trigonal ZrSnS3Se [P3m1], +0.75% biaxial strain in the (0001) plane by r2SCAN+D3(BJ) => hole conductivity effective mass (directional harmonic mean) 0.351 m0, energy difference ΔE with respect to the unstrained lattice 1.226 meV atom⁻¹, mean in-plane normal stress in the tension-positive convention 1.143 GPa
tetragonal Cs4PtNiH4 [P4/mmm] by GGA-PBEsol (remark: doubtful) => hole conductivity effective mass (directional harmonic mean) 3.256 m0
hexagonal GaAl2N3 [P63mc] by AM05 => hole conductivity effective mass (directional harmonic mean) 0.811 m0
wurtzite AlN [P63mc], +2.4% shear strain between [0001] and [11-20] by GGA-PBEsol => hole conductivity effective mass (directional harmonic mean) 0.638 m0, energy difference ΔE with respect to the unstrained lattice 2.038 meV atom⁻¹, shear stress τ 2.595 GPa